Calculated properties

Compound & System & Method & Remark & log₁₀[k$_{∞}$(100 °C)/(cm³ molec⁻¹ s⁻¹)] & log₁₀[k$_{∞}$(200 °C)/(cm³ molec⁻¹ s⁻¹)] & log₁₀[k$_{∞}$(300 °C)/(cm³ molec⁻¹ s⁻¹)] & log₁₀[k$_{∞}$(400 °C)/(cm³ molec⁻¹ s⁻¹)] \\
\hline
gas-phase reaction Ru(tmm)(CO)2 + Si(OH)3(Si(OH)3) → Ru(Si(OH)3)2(tmm)(CO)2 & second reactant: a molecular model of an oxygen vacancy, which is an Si-Si bond; surface modeled: silica; tmm: trimethylenemethane & transition-state theory with Eckart tunneling on ωB97M-V//ωB97X-D3(BJ) & not checked against measurements; overstated, as the saddle lies below the reactants & -13.2 & -14.0 & -14.5 & -14.8 \\